Calculated properties

r2SCAN meta-GGA run on Sc4FeIn (C2/c) finished: θCW = 484 K
r²SCAN+U run on Eu5Sn2As6 (#55) finished: θCW = -1.8 K
r2SCAN meta-GGA run on LiMn5Br12 (#12) finished: θCW = 26 K
r2SCAN meta-GGA run on Ni3TiS4 (P-43m) (remark: With all its spins parallel, the crystal lies 19 meV per spin above this order in r2SCAN, which is far more than in the model. So its spins don't follow the model, and none of these values can be relied on) finished: θCW = 146 K
r2SCAN meta-GGA run on MnOF (#12) finished: θCW = -251 K
r2SCAN meta-GGA run on La4Ge2Bi (I-42d) finished: θCW = 45 K
r2SCAN meta-GGA run on MgCrB4 (P6/mmm) finished: θCW = -718 K
r2SCAN meta-GGA run on LiMnIrH6 (#216) finished: θCW = -186 K
r2SCAN meta-GGA run on FeSbO4 (#65) finished: θCW = -214 K
r2SCAN meta-GGA run on BaCuTiSe3 (Cmcm) finished: θCW = 21 K
r2SCAN meta-GGA run on ZrCoZn2 (#63) finished: θCW = 186 K, energy span of the magnon dispersion = 220 meV
r²SCAN+U run on EuHgSnS4 (#40) finished: θCW = -3.1 K
r²SCAN+U run on Eu5Cd2Sb5O (#63) finished: θCW = 20 K
r²SCAN+U run on EuFe4Al8 (I4/mmm) finished: θCW = 163 K, energy span of the magnon dispersion = 461 meV; vs measured: Curie-Weiss temperature = -148 K (ThMn12 type)
r²SCAN+U run on SrCoO3 (P63/mmc) finished: θCW = 172 K
r2SCAN meta-GGA run on Ti3Mn3SiAs2 (P-62m) finished: θCW = 201 K